formula & case & method & remark & energy change on filling the oxygen vacancy from ½F$_2$ (charge 0 before and +1 after, Fermi level at the conduction band edge, negative if favourable) [eV] & energy change on filling the oxygen vacancy from ½F$_2$ (charge +2 before and +1 after, Fermi level at the conduction band edge, negative if favourable) [eV] \\
\hline
F_O in low-density a-InGaZnO$_4$ (5.53 g/cm³) & O site, first coordination shell in the undefected structure: 2 Ga (1.81, 1.90 Å) + 1 In (2.14 Å) & r2SCAN meta-GGA & a learned potential made the glass; not checked against measurements; one site in one model & -4.92 & -4.22 \\